Calculated properties

Zr₆FeSn₂ (P6̄2m)
functional: r²SCAN
degree of elongation of the equilibrium particle shape: 1.05
flatness of the Wulff polyhedron: 1
proportion of the equilibrium particle surface occupied by the dominant facet type: 36 %
area-averaged γ of the equilibrium crystal shape (ECS): 1.618 J/m²
5 nm particle formation energy: -0.112 eV per atom
Wulff shape sphericity Ψ: 0.97

Hf6N5 (C2/m)
functional: r²SCAN
degree of elongation of the equilibrium particle shape: 1.02
flatness of the Wulff polyhedron: 1.01
proportion of the equilibrium particle surface occupied by the dominant facet type: 66 %
area-averaged γ of the equilibrium crystal shape (ECS): 1.685 J/m²
5 nm particle formation energy: -1.577 eV per atom
Wulff shape sphericity Ψ: 0.82

Zr₂Co₂In (P4/mbm)
functional: r²SCAN
degree of elongation of the equilibrium particle shape: 1.01
flatness of the Wulff polyhedron: 1
proportion of the equilibrium particle surface occupied by the dominant facet type: 35 %
area-averaged γ of the equilibrium crystal shape (ECS): 1.818 J/m²
5 nm particle formation energy: -0.100 eV per atom
Wulff shape sphericity Ψ: 0.96

diopside-type CaMgGe₂O₆
functional: r²SCAN
degree of elongation of the equilibrium particle shape: 1.13
flatness of the Wulff polyhedron: 1.23
proportion of the equilibrium particle surface occupied by the dominant facet type: 45 %
area-averaged γ of the equilibrium crystal shape (ECS): 1.038 J/m²
5 nm particle formation energy: -2.361 eV per atom
Wulff shape sphericity Ψ: 0.89

Mg3WO6 (R-3)
functional: r²SCAN
degree of elongation of the equilibrium particle shape: 1.03
flatness of the Wulff polyhedron: 1
proportion of the equilibrium particle surface occupied by the dominant facet type: 35 %
area-averaged γ of the equilibrium crystal shape (ECS): 1.18 J/m²
5 nm particle formation energy: -2.649 eV per atom
Wulff shape sphericity Ψ: 0.96

Ca4Bi2O9 (P-3c1)
functional: r²SCAN+rVV10
degree of elongation of the equilibrium particle shape: 1
flatness of the Wulff polyhedron: 1.2
proportion of the equilibrium particle surface occupied by the dominant facet type: 27 %
area-averaged γ of the equilibrium crystal shape (ECS): 1.23 J/m²
5 nm particle formation energy: -2.172 eV per atom
Wulff shape sphericity Ψ: 0.95

Y2S (P4/nmm)
functional: r²SCAN
degree of elongation of the equilibrium particle shape: 1
flatness of the Wulff polyhedron: 1.287
proportion of the equilibrium particle surface occupied by the dominant facet type: 48 %
area-averaged γ of the equilibrium crystal shape (ECS): 0.82 J/m²
5 nm particle formation energy: -1.322 eV per atom

YPaO₄ (I4₁/amd)
functional: r²SCAN
degree of elongation of the equilibrium particle shape: 1
flatness of the Wulff polyhedron: 1
proportion of the equilibrium particle surface occupied by the dominant facet type: 100 %
area-averaged γ of the equilibrium crystal shape (ECS): 0.95 J/m²
5 nm particle formation energy: -3.911 eV per atom
Wulff shape sphericity Ψ: 0.85